| Crystal | Symmetry | Case | Method | Remark | Result |
|---|---|---|---|---|---|
| Sn3HfO8 | P2/m | - | evGW0 from r2SCAN | - | least direct gap by evGW0 4.14 eV |
| K5O2Br3 | P4/mbm | element: O | BSE on r2SCAN | - | depth of the O K edge's first peak under the conduction band by the Bethe-Salpeter equation 3.3 eV; linear dichroism of the O K edge 16.20 Mb |
| Mn10LiAs4Te4 | P-42m | - | r²SCAN | the magnetic order is undecided | net magnetic moment 0.1 μB per atom |
| Sc3NaS4(0001) slab | R-3m | - | PBEsol | - | surface energy 0.7 J/m² |
| MgSeO4 | Imma | - | HSE06 | - | net magnetic moment 0.0 μB per atom |
| SnZn2BeP2Te2(1 0 0) slab | P-4m2 | - | r2SCAN+rVV10 | may be polar | surface energy 0.8 J/m² |
| CuRh3Y2 | R-3m | - | PBEsol | - | density 9.05 g/cm³; energy above competing phases 11 meV/atom; states at Fermi level 0.78 per eV per atom |
| NbTiCdLiO6 | Pc | - | HSE06 | - | electronic permittivity 4.97; lowest optical vibration at Γ 83 cm⁻¹; highest vibration at Γ, with the longitudinal shift 882 cm⁻¹ |
| Cu2CdTiTe4 | I-42m | - | r2SCANh | - | formation energy -0.4 eV per atom |
| SnP (tin monophosphide) | I4/mmm | - | r²SCAN | - | net magnetic moment 0.0 μB per atom |
| GaAu | Pnma | - | r2SCAN+rVV10 | - | formation energy -0.2 eV per atom |
| Ru2LiSi(3 1 1) slab | Fm-3m | - | r²SCAN | - | work function 3.4 eV |
| CoFeO4H2 | C2/m | - | r2SCAN+rVV10 | - | shear modulus 54 GPa; Young's modulus 142 GPa |
| PbGe5O12 | P-31m | - | r²SCAN | - | shear modulus 118 GPa; Young's modulus 299 GPa |
| Rh2Te | Pnma | (100) surface | PBEsol | - | surface energy 1.1 J/m² |
| NiGeO3(10-17) slab | R-3 | - | r2SCAN+U | - | surface energy 1.3 J/m² |